With r2SCAN, we obtain for ZrMn2C2 (P-3m1) a mean Bader charge (Zr) of 1.79 e, a mean Bader charge (Mn) of 0.76 e and a mean Bader charge (C) of -1.65 e.
With r2SCAN + spin-orbit coupling, we obtain for orthorhombic Au1 La1 Se1 Sr1 Te2 (Cmcm) a valence spin splitting of 0.00 meV, a valence spin splitting coefficient α of 0.00 eV Å, a conduction spin splitting of 0.00 meV and a conduction spin splitting coefficient α of 0.00 eV Å.